DFT results

alpha-quartz silicon dioxide (space group P3_221, No. 154), Re atom occupying a Si lattice site / HSE06 (remark: spin-orbit coupling matters here, and is left out; less sure for a partly filled d or f shell; the host's gap may be too narrow) / transition level above valence band (+2/+1): 1.56 eV / transition level below conduction band (+2/+1): 6.26 eV / transition level above valence band (+1/0): 3.87 eV / transition level below conduction band (+1/0): 3.96 eV / transition level above valence band (0/-1): 5.85 eV / transition level below conduction band (0/-1): 1.98 eV
Si(100)-(2×1) surface with every dimer terminated by one H per atom, loaded with 2.5 HF/nm², in-plane supercell area: 1.18 nm2 / RPBE//r2SCAN+rVV10 (remark: a rebuilt layer, which a real surface needn't reach; r2SCAN+rVV10 missed its lab check on level shifts) / shift of the vacuum level from the unmodified surface (against the potential deep in the slab): 0.30 eV
m-hafnium dioxide, N in an interstitial position next to N in an interstitial position, charge +2, at a 3-fold site of O, C1 symmetry, local vibrational mode: the 3rd highest of 4 / r²SCAN (remark: its lab check passed, but had no case like this) / harmonic wavenumber: 1076 cm-1 / harmonic wavenumber (¹⁵N in place of ¹⁴N at both of the defect's N): 1049 cm-1 / harmonic wavenumber (¹⁸O in place of ¹⁶O at an O 1.35 Å from the defect's N): 1065 cm-1
the gas-phase reaction Rh(C2H4)2Cp → Rh(C2H4)Cp + C2H4 / a collision-limit estimate on r2SCAN-D4//PBE0-D3(BJ) with Lindemann falloff (remark: not checked against measurements) / log10 of an upper bound on the rate constant in s⁻¹ (300 °C, in 100 Pa of N2): 1.7
2H-MoTe2 (space group P63/mmc), Bi on Te's site, in the growth that favours it most, with chemical potentials relative to the elements of -0.14 eV for Bi and -0.35 eV for Te / r2SCAN+rVV10 with HSE06 band edges (remark: not checked against measurements) / formation energy with Fermi level at valence band top (charge -1): 1.67 eV / formation energy with Fermi level in mid gap: 1.07 eV
isolated neutral Ge–Hg atom pair, lowest electronic state found, head-on collision, vs. center-of-mass energy / scalar-relativistic PBE0 (remark: not checked against measurements) / distance of closest approach (at 1 eV): 2.057 Å / distance of closest approach (at 3 eV): 1.901 Å / distance of closest approach (at 10 eV): 1.670 Å / distance of closest approach (at 30 eV): 1.431 Å / distance of closest approach (at 100 eV): 1.164 Å / distance of closest approach (at 300 eV): 0.927 Å
Si on Mo's site in a stack of monoclinic HfO2(010) between Mo(110) electrodes with 5.6 more O per nm², in the electrode's outer plane at interface 1, at a site bonded to 9 Mo + 2 O, 9.4×10¹³ per cm² / HSE06 (remark: one site in one model; includes another atom's leaving its site) / Bader charge of the Si atom: -0.38 e
gas-phase ion-pair formation e⁻ + TiCl4(PMe3) → TiCl3(PMe3)⁺ + Cl⁻ + e⁻ / r2SCAN-D4//ωB97X-D3(BJ) (remark: not checked against measurements) / thermochemical threshold energy at 0 K: 6.57 eV
Bi-doped polar orthorhombic HfO2 (Pca2₁) with Bi on 12.5% of cation sites and charge-compensating vacancies on 3.12% of O sites, stress-free, one Hf28Bi4O62 SQS, homogeneous ferroelectric reversal, oxygen shifting across the cation planes via the Pbcm phase / r2SCAN+rVV10 / volume per cation site (at the transition state): 33.38 Å³ / calculated band gap (at the transition state): 2.9 eV
gaseous TiCl2Br2, name: dibromodichlorotitanium / PBE0-D3(BJ)//ωB97X-D3(BJ) (remark: not checked against measurements) / adiabatic ionization energy: 10.31 eV / vertical electron affinity: 2.40 eV / adiabatic electron affinity: 2.91 eV / anion vertical detachment energy: 3.29 eV
layered hexagonal AlN constrained to remain unbuckled with La/(total cations) = 8.33% and the dopants filling entire cation rows along the c direction, fully relaxed Al44La4N48 supercell / HSE06 on r2SCAN+rVV10 geometries (remark: not checked against measurements) / highest filled level relative to the wurtzite phase's (aligned at the anions): 0.89 eV / lowest empty level relative to the wurtzite phase's (aligned at the anions): -0.43 eV
Sc(CH3C(CH2)CH3)I2 adsorbed on Al3Sc(111) terminated by both Al and Sc atoms / rev-vdW-DF2 (remark: this method missed its lab check) / formation energy (against Sc(s), CH4(g), HI(g) and H2(g)): -2.81 eV
Cd-doped polar orthorhombic HfO2 (Pca2₁) with Cd on 3.12% of cation sites and charge-compensating vacancies on 1.56% of O sites, zero stress, one Hf31CdO63 SQS supercell, best unconstrained minimum-energy path found for switching 32 f.u. / HSE06 on r2SCAN+rVV10 geometries / calculated band gap (at the transition state): 4.8 eV
silicon-doped Hf0.5Zr0.5O2 in the polar Pca2_1 phase, Si on 6.25% of cation sites, single-domain (111) epitaxial film at -2% in-plane biaxial strain, single Hf15Zr15Si2O64 SQS, 1 ∥ long axis, 3 ∥ polarization defined relative to the fluorite phase / r2SCAN+rVV10 (remark: not checked against measurements) / piezoelectric constant d33,f of a clamped film (along its normal): -11.97 pm/V
amorphous Ta2O5 with 4.7 OH per nm², reaction C5H13O2Si* + H2 → C5H14O2Si + H* at a full inhibitor layer of trimethoxy(propyl)silane (bound by Si(nPr)(OMe)3 + H* → SiC5H13O2* + CH4O; 1.6 per nm²), 1.27 nm² cell / HSE06-D3(BJ)//r2SCAN+rVV10 (remark: r2SCAN+rVV10 missed its lab check on layers' densities and losses; one patch of a glass that a learned potential made; the slab has a lower form) / activation barrier (from the adsorbed state): 2.38 eV / transition-state energy (relative to the separated reactants): 2.27 eV / reaction energy (from the separated reactants to the adsorbed products): 1.27 eV / reaction energy (from the separated reactants to the separated products): 2.64 eV / desorption energy of the gaseous product: 1.37 eV
Cl_S in free-standing monolayer GaS / r2SCAN+rVV10 + SOC (remark: such values missed their lab check) / transition level above valence band (+1/0): 1.84 eV / transition level below conduction band (+1/0): 0.96 eV / transition level relative to the vacuum level (+1/0): -4.65 eV / transition level above valence band (0/-1): 2.09 eV / transition level below conduction band (0/-1): 0.71 eV / transition level relative to the vacuum level (0/-1): -4.40 eV
gaseous MoO2I⁻, triplet, anion of: iododioxomolybdenum / ωB97X-D3(BJ) / Mo-O distance (center to ligand): 1.719 Å / Mo-I distance: 2.706 Å / I-Mo-O angle: 118 degrees / O-Mo-O angle: 124 degrees
4H-silicon carbide, Zn atom occupying a Si lattice site, 4H polytype, charge -1, spin 1/2, on the hexagonal site of Si, about Cs symmetry, nucleus: Zn with 4 C at 2.00 to 2.17 Å, part of the defect, 2.17 Å from the atom with the most spin / HSE06 (remark: the isotropic part lacks core polarization) / principal ⁶⁷Zn hyperfine value (smallest in size): -15.1 MHz / principal ⁶⁷Zn hyperfine value (middle in size): -46.5 MHz / principal ⁶⁷Zn hyperfine value (largest in size): -49.2 MHz
the gas-phase dissociative electron attachment e⁻ + CuFCl → CuF + Cl⁻ / PBE0-D3(BJ)//ωB97X-D3(BJ) (remark: not checked against measurements) / thermochemical threshold energy at 0 K: -0.49 eV
a-InGaO (In:Ga = 1:2), Ga atom (bonded to 4 O; 3.26 Å from the defect) at interstitial H (charge -1; as H on metal; nearest metals In at 1.9 Å, In at 1.9 Å, Ga at 2.7 Å, Ga at 2.8 Å and Ga at 3.3 Å) / r²SCAN (remark: such values missed their lab check; a learned potential made the glass; usually not the lowest form at this charge) / quadrupole coupling C_Q of ⁷¹Ga: -14.6 MHz / field-gradient asymmetry η: 0.67
adsorbate-free W (110) facet, C atom (bonded to H, O and C, and to 2 W of the surface) of intact adsorbed MeCHO, adsorbed at a surface density of 0.88 × 10¹⁴ per cm² / RPBE ΔSCF on r2SCAN+rVV10 geometries (remark: its lab check passed, but had no case like this) / core-level C 1s binding energy (from the Fermi level, calibrated to one measured line): 285.72 eV
bare Au(111), ordered monolayer of the thiol C7H8S (R-SH → RS* + ½ H2, R = benzyl), 3.92 molecules per nm², 2 per cell / rev-vdW-DF2 (remark: this kind of calculation missed its lab check; without the metal adatoms that real thiolates bind; such changes were mostly too negative; without the herringbone reconstruction) / change in work function on coating: -1.27 eV
low-density amorphous InGaZnO4 (4.75 g/cm³), Zn atom (bonded to 3 O; 3.52 Å from the defect) at interstitial H (charge +1; as a hydroxyl; nearest metals Zn at 2.5 Å, In at 2.6 Å, Zn at 2.6 Å, In at 2.8 Å and In at 3.0 Å) / r²SCAN (remark: not checked against measurements; a learned potential made the glass; without the cell's charged background, about 0.2 eV higher per unit of positive charge; with the core hole its sign may differ) / initial-state Zn 1s binding-energy shift (relative to its element's mean in the defect-free film): 0.95 eV / initial-state Zn 1s binding-energy shift (relative to the same atom without the defect): 0.14 eV
isolated neutral Co–Ge atom pair, lowest-lying state found, rV(r)/(Z_1Z_2) in atomic units / scalar-relativistic r2SCAN (remark: not checked against measurements; r2SCAN's free Co atom has a configuration that isn't the lowest in CCSD(T)) / screening function (1.5 Å apart): 0.000732 / screening function (1.6 Å apart): 0.000305 / screening function (1.8 Å apart): -0.000194 / screening function (2 Å apart): -0.000419
reaction B2* → 2 B* on Al-terminated Al3Ti(110) / harmonic transition-state theory on rev-vdW-DF2 (remark: this method missed its lab check on barriers; the surface itself rearranges; the saddle has no imaginary mode on a rigid slab; a lower path, on which other bonds change too, may exist) / log10 of the backward rate constant in s⁻¹ (300 °C, per site at unit coverages): 9.5
the reaction SiHCl2* → SiCl2* + H* on Sc/Si-terminated ScSi(010) (axes c < a < b) / harmonic transition-state theory on RPBE//rev-vdW-DF2 (remark: the path may rise further; only an estimate, as no saddle converged; a reactant or product has no intact minimum; further bonds break past the saddle) / log10 of the backward rate constant in s⁻¹ (300 °C, per site at unit coverages): 7.9
the gas-phase dissociative electron attachment e⁻ + TiCpH → TiCp⁻ + H / B2GP-PLYP-D3(BJ)//ωB97X-D3(BJ) (remark: not checked against measurements; a ground state's spin is unsure) / thermochemical threshold energy at 0 K: 2.67 eV
reconstructed, initially bare β-Ga2O3(010) surface with 10.2 HF/nm² adsorbed, in-plane supercell area: 1.37 nm2 / r2SCAN+rVV10 (remark: a rebuilt layer, which a real surface needn't reach) / shift of the vacuum level from the unmodified surface (against the potential deep in the slab): -0.38 eV
supported Co_4 cluster on bare TiN(100), lowest-energy structure found, unreacted with the surface / r2SCAN+rVV10 (remark: this method missed its lab check; the reference is hcp Co, though this method puts fcc lower) / energy per atom relative to the bulk metal: 1.61 eV
zirconium mononitride (space group Fm-3m, No. 225), freestanding [110]-oriented nanowire, 0.61 nm in diameter,, 8 atoms per unit cell, composition Zr4N4, T = 300 K, transport along the wire axis / PBEsol on rescaled r2SCAN geometries (remark: not checked against measurements; gapped, so only thermal carriers conduct and the value is very unsure) / ballistic conductance: 0.145 G₀ / ballistic conductance per cross-sectional area: 0.0382 ×10¹⁵ S/m² / ratio to the bulk's ballistic conductance per area: 0.0334 / ratio to the bulk's conductivity (at the same constant relaxation time): 0.0053
a-In–Ga–Zn–O with cation ratio In:Ga:Zn = 1:2:1, O atom (bonded to 1 Ga and 2 Zn; 3.42 Å from the defect) at interstitial H (charge -1; as H on metal; nearest metals Zn at 1.6 Å, In at 2.2 Å, Ga at 2.2 Å, Ga at 3.3 Å and Zn at 3.6 Å) / LAK on r2SCAN geometries (remark: such values missed their lab check; a learned potential made the glass; usually not the lowest form at this charge; includes a lasting rearrangement of the glass) / quadrupole coupling C_Q of ¹⁷O: 4.47 MHz
amorphous TiO2 with 4.1 OH per nm², reaction C4H12NSi* + H2 → C4H13NSi + H* at a full inhibitor layer of bis(dimethylamino)dimethylsilane (bound by SiMe2(NMe2)2 + H* → SiC4H12N* + C2H7N; 2.0 per nm²), 1.46 nm² cell, gas at 10 Pa / transition-state theory on optB88-vdW//r2SCAN+rVV10 (remark: r2SCAN+rVV10 missed its lab check on layers' densities and losses; one patch of a glass that a learned potential made; the loss may only thin the layer; the saddle covers only part of the step; with estimated vibrations) / log10 of the net rate per site in s⁻¹, ignoring competing reactions (150 °C): -23.4 / log10 of the net rate per site in s⁻¹, ignoring competing reactions (250 °C): -18.5 / log10 of the net rate per site in s⁻¹, ignoring competing reactions (350 °C): -15.3 / log10 of the net rate per site in s⁻¹, ignoring competing reactions (450 °C): -12.9